First-principles data

Within r2SCAN+rVV10, the band of the O-H stretch of hydrogen-bonded OH bonded to Si (the highest in wavenumber of 3 such; one mode per cell) at the reacting site before the step O-H* + SiMe3Cl → O-SiMe3* + HCl on amorphous SiO2 with 4.1 OH per nm² (1.5 nm² cell) (remark: such values missed their lab check in r2SCAN+rVV10; one small patch, and a learned potential made the glass) is found to have a band position (harmonic approximation) of 3676 cm⁻¹ and a harmonic wavenumber after deuteration (H → D) of 2680 cm⁻¹. A nearest-neighbor N_O–Si_Ga pair in indium gallium zinc oxide (space group P2/m, monoclinic) (Ga and Zn ordered in rows, charge +1, C1 symmetry, local vibrational mode: the 2nd highest of 4, shared by the defect's N and Si) was studied in HSE06 at r2SCAN's lattice (remark: its lab check passed, but had no case like this), where its harmonic wavenumber ν̃ equals 846 cm⁻¹. Within RPBE at r2SCAN's lattice, a nearest-neighbor Ga_Si–O_i pair in 4H-carborundum (4H polytype, charge +1, Cs symmetry, local vibrational mode: the 3rd highest of 3, mainly a stretch of Si-O, in a phonon gap) (remark: its lab check passed, but had no case like this) is found to have a harmonic wavenumber ν̃ of 689 cm⁻¹. The band of the antisymmetric deformation of CH3 bonded to N (the higher in wavenumber of 2 such; 3 modes per cell) at the reacting site after the step O-H* + Hf(NEtMe)4 → O-Hf(NEtMe)3* + HNEtMe on Si(100)-(2×1) with coadsorbed OH and H (one pair per dimer, all OH along one edge of the dimer row) (A_cell = 1.2 nm²) was studied in rev-vdW-DF2 (remark: the product may have lower forms), where its ω_harm (intensity-weighted mean) equals 1457 cm⁻¹. Within r²SCAN, Mg on Si's site in β-Si3N4 (space group P63/m) (charge -2, Cs symmetry, local vibrational mode: the 2nd highest of 3, mostly of atoms other than the defect's Mg) is found to have a harmonic wavenumber ν̃ of 1199 cm⁻¹. A nearest-neighbor H_i–H_i pair in 2H-tungsten(IV) selenide (2H polytype, at the measured lattice, charge 0, Ci but nearly C2h symmetry, local vibrational mode: the highest of 5, mainly a stretch of H-H) was studied in HSE06, where its harmonic wavenumber ν̃ equals 4199 cm⁻¹. Within rev-vdW-DF2, the band of the bend of OH bonded to two Al and Mo (mixed with the bend of OH bonded to two Al; the 4th highest in wavenumber of 4 such; one mode per cell) at the reacting site after the step O-H* + MoOCl4 → O-MoOCl3* + HCl on hydroxyl-covered (0001) face of alpha-Al2O3 with 15.3 bridged OH groups/nm² (A_cell = 1.4 nm²) (remark: such values missed their lab check in r2SCAN+rVV10; the product may have lower forms; less sure, as it couples to atoms that were held) is found to have a band position (harmonic approximation) of 788 cm⁻¹. Within PBEsol at r2SCAN's lattice, Si on Hf's site next to Sr on Hf's site in monoclinic HfO2 (space group P21/c) (charge -2, C1 symmetry, local vibrational mode: the 2nd highest of 3) (remark: its lab check passed, but had no case like this) is found to have a harmonic wavenumber ν̃ of 859 cm⁻¹.